CuGaSeTe [I212121], +1.6% biaxial strain in the (100) plane by DFT-r2SCAN → maximum first-shell bond length around gallium 2.624 Å, lattice strain Δd/d_0 of the (100) planes -1.790 %
Ca3AlGa2Si2NbO14 [C2], -0.5% uniaxial strain along [100] by DFT-r2SCAN → maximum first-shell bond length around gallium 1.857 Å, avg. transverse strain ε_T 0.141 %
Ga4Te3Se3 [#1], at 6 GPa by DFT-r2SCAN → maximum first-shell bond length around gallium 2.614 Å, relative volume change -13.28 %
Sc2GaN3 [#71] by DFT-r2SCAN → maximum first-shell bond length around gallium 2.246 Å
gallium niobate (GaNbO4) [#12], +4.5% biaxial strain in the (010) plane by DFT-HSE06 → maximum first-shell bond length around gallium 2.318 Å, lattice strain Δd/d_0 of the (010) planes -3.590 %
orthorhombic lanthanum gallate, -1.5% biaxial strain in the (001) plane by DFT-r2SCAN → maximum first-shell bond length around gallium 1.971 Å, lattice strain Δd/d_0 of the (001) planes 1.164 %
InGaS3 [Cmc21], +0.75% biaxial strain in the (010) plane by r²SCAN+D3(BJ) → maximum first-shell bond length around gallium 2.328 Å, lattice strain Δd/d_0 of the (010) planes -0.599 %
La4AlGa3 [#8], -2% biaxial strain in the (001) plane by DFT-r2SCAN → maximum first-shell bond length around gallium 2.600 Å, lattice strain Δd/d_0 of the (001) planes 1.689 %
CsGaSe2 [#15], at 1.5 GPa by DFT-r2SCAN → maximum first-shell bond length around gallium 2.411 Å, relative volume change -8.778 %
Al3Ga2Sb2As3 [Cm], +0.5% biaxial strain in the (001) plane by DFT-HSE06 → maximum first-shell bond length around gallium 2.634 Å, lattice strain Δd/d_0 of the (001) planes -0.367 %
Sc2GaP [#63], -1% biaxial strain in the (001) plane by DFT-r2SCAN → maximum first-shell bond length around gallium 3.078 Å, lattice strain Δd/d_0 of the (001) planes 0.721 %
LaGaSe2 [P21], at 2 GPa by DFT-PBEsol → maximum first-shell bond length around gallium 3.181 Å, relative volume change -3.030 %
Ca2AuGa3 [Cm], -0.8% uniaxial strain along [001] by DFT-r2SCAN → maximum first-shell bond length around gallium 3.322 Å, avg. transverse strain ε_T 0.171 %
Ga3NAs2 [#119], +0.5% biaxial strain in the (001) plane by DFT-r2SCAN (remark: doubtful: the result may have an error that comes from the set-up or the analysis) → maximum first-shell bond length around gallium 2.393 Å
ScGaAl2N4 [Cmmm], at 4 GPa by DFT-r2SCAN → maximum first-shell bond length around gallium 2.069 Å, relative volume change -1.548 %
Ag2Ga2STe3 [#5], at 1.5 GPa by DFT-HSE06 → maximum first-shell bond length around gallium 2.618 Å, relative volume change -2.912 %